Computed values

At the rev-vdW-DF2 level, SiCl3I on the Si/Ti-terminated C54 TiSi2(131) surface (a < b < c setting) (remark: an adsorbate has partly split; some starts fell apart, so it may be short-lived) shows a shortest bond from adsorbate Si to surface Ti of 2.67 Å, a shortest bond from adsorbate Cl to surface Ti of 2.46 Å, a shortest bond from adsorbate I to surface Ti of 2.66 Å, a longest Cl-Si bond length within the adsorbate of 2.41 Å and a Si-I bond length within the adsorbate of 3.08 Å.
At the rev-vdW-DF2 level, adsorbed SiBr2I on the silicon-terminated (210) surface of TiSi (indexed with b < c < a) (remark: some starts fell apart, so it may be short-lived) shows a shortest bond from adsorbate Si to surface Ti of 2.50 Å, a shortest bond from adsorbate Br to surface Ti of 2.64 Å, a shortest bond from adsorbate I to surface Ti of 2.88 Å, a longest Br-Si bond length within the adsorbate of 2.48 Å and a Si-I bond length within the adsorbate of 2.73 Å.
At the rev-vdW-DF2 level, SiF3 adsorbed on Si/Ti-terminated Ti5Si3(0001) (remark: the program warned about an electronic state) shows a shortest bond from adsorbate Si to surface Ti of 2.64 Å, a shortest bond from adsorbate F to surface Ti of 2.27 Å and a longest F-Si bond length within the adsorbate of 1.68 Å.
At the vdW-DF2 level, SiH2Cl2 adsorbate on the clean (0001) surface of titanium (coverage 0.84 per nm², reacted: split into SiH (on Ti), H (on Ti) and 2 × Cl (on Ti), 1 Si-H and 2 Si-Cl bonds opened) shows a shortest bond from adsorbate Si to surface Ti of 2.54 Å.